First-principles data

(110) zinc-blende InP surface, film 10.5 angstroms in thickness by PBE+D3 → calculated minimum vertical band gap 1.039 eV [experiment: bulk InP (cubic (-43m), F-43m): band gap = 1.35 eV]
Zn7Ag (P-6m2) by PET-OMAD-S (machine-learned potential) → isotropic shear modulus μ (Hill approximation) 38.67 GPa, aggregate Young's modulus Y (VRH) 103.1 GPa, ω_max(Γ) of the simulation cell 224.9 cm-1, ν_VRH 0.334, speed of sound (longitudinal, polycrystalline) 4.318 km/s, transverse elastic wave velocity in the polycrystal 2.158 km/s
ScInSe3 (P3m1), sheet, 3 layers by rev-vdW-DF2 (remark: doubtful: the k-mesh, or the interpolation on it, may be too coarse) → workfunction 3.9 eV
InGaSSe, neutral selenium vacancy in a sheet, 36-atom host supercell by vdW-DF-C09 (remark: doubtful) → electron affinity 4.6 eV
AlSb, thin film exposing the (110) face, approximately 8 Å thick, with P on the outermost Sb sites by PBEsol → workfunction 5.0 eV
1T-PtSe2 (P-3m1), sheet, 2 layers by PBE+D3(BJ) → average nearest-neighbor distance ⟨dNN⟩ 2.518 Å, out-of-plane distance between the outermost atoms 7.601 Å, mean interlayer distance 4.978 Å
Mo4S5Se3 (P3m1) by PBE → calculated width of the largest electronic gap close to EF 0.487 eV, calculated HOMO-LUMO energy gap ΔEHL 0.487 eV
In2AlN3 (P3m1), mercury substituting for aluminum, 1 in every 4 substituted by HSE06 → calculated width of the largest electronic gap close to EF 0.447 eV, calculated HOMO-LUMO energy gap ΔEHL 0.447 eV, total spin magnetic moment of the cell 1 μB, largest atomic spin magnetic moment 0.444 μB